| compound | system | theory | remark | C_Q (e²qQ/h) of ⁷¹Ga [MHz] |
|---|---|---|---|---|
| amorphous indium gallium zinc oxide with an atomic ratio of In:Ga:Zn = 2:1:2 | Ga atom (bonded to 4 O; 3.69 Å from the defect) at an O vacancy holding one H (charge -1; as H on metal; the missing O was bonded to 1 In, 1 Ga and 2 Zn; nearest metals Ga at 1.5 Å, In at 1.9 Å, Zn at 2.2 Å, In at 3.0 Å and In at 3.6 Å) | HSE06 on r2SCAN geometries | such values missed their lab check; a learned potential made the glass; metals trap two of the electrons, and in HSE06 such forms are almost never as stable as charge +1 | 12.8 |
| non-crystalline Ga$_2$O$_3$ | Ga atom (bonded to 4 O; 3.82 Å from the defect) at an O vacancy holding two H (charge 0; as two H on metals; the missing O was bonded to 3 Ga; nearest metals Ga at 1.8 Å, Ga at 1.8 Å, Ga at 2.5 Å, Ga at 3.1 Å and Ga at 3.5 Å) | HSE06 on r2SCAN geometries | such values missed their lab check; a learned potential made the glass | -17.7 |